At the RPBE at r²SCAN's lattice level, the N-Si pair (N_{O}–Si_{Al}) in theta-Al2O3 (#12) (defect charge +1, O site with CN = 3, C1 point symmetry) shows an interatomic distance d_Si–O from the defect Si, averaged over 3 adjacent O atoms of 1.662 Å and a bond length r(N–Si) in the defect centre of 1.717 Å.
According to HSE06 at r²SCAN's lattice, the C-Si pair (C_{O}–Si_{Ga}) in β-Ga2O3 (charge -1, at a 4-fold site of O and a 4-fold site of Ga, Cs symmetry) has an interatomic distance d_Si–O from the defect Si, averaged over 3 adjacent O atoms of 1.687 Å and a bond length r(C–Si) in the defect centre of 1.767 Å.
According to r2SCAN meta-GGA, N on O's site next to Si on Y's site in cubic Y2O3 (Ia-3) (charge +4, C1 symmetry) has an interatomic distance d_Si–O from the defect Si, averaged over 3 adjacent O atoms of 1.635 Å, an interatomic distance d_N–O from the defect N, averaged over 2 adjacent O atoms of 1.470 Å and a net spin magnetic moment of 0 μB.
At the r2SCAN meta-GGA level, the Sc-Si pair (Sc_{Hf}–Si_{Hf}) in ferroelectric orthorhombic HfO2 (charge state -2, C1 symmetry) shows an interatomic distance d_Si–O from the defect Si, averaged over 3 adjacent O atoms of 1.686 Å and a net spin magnetic moment of 1 μB.
At the RPBE at r²SCAN's lattice level, the Al-Si pair (Al_{Zr}–Si_{Hf}) in HfZrO4 (#7) (polar orthorhombic phase, alternating Hf and Zr (001) layers, charge state -1, C1 symmetry) shows a Si–O separation averaged over 3 neighbours of the defect's silicon atom (96-site supercell, single-k-point sampling) of 1.770 Å.